Q: What does PBEsol+D3(BJ) give for neutral lithium at an interstitial site in monoclinic Cd₅S₅SeZn in Cm (vs. pure elements, 36 atoms/cell) (remark: doubtful: it includes the strain energy of another functional's geometry)?
A: The defect formation enthalpy ΔHf is -0.1 eV.

Q: What does AM05 give for a neutral yttrium self-interstitial in tetragonal CuIn₅Y in P4/mmm (vs. pure elements, 28 atoms/cell) (remark: doubtful: it includes the strain energy of another functional's geometry)?
A: The defect formation enthalpy ΔHf is -0.8 eV.

Q: What does SevenNet-0 (machine-learned potential) give for neutral iron on the iridium site in tetragonal FeIr₂Nb in P4/mmm (vs. pure elements, 32 atoms/cell)?
A: The defect formation enthalpy ΔHf is 0.8 eV.

Task: estimate the PBEsol result for a neutral Co vacancy in Fe2CoGe in P4/mmm (32-atom cell, from the pure elements).
Answer: defect formation enthalpy ΔHf 1.2 eV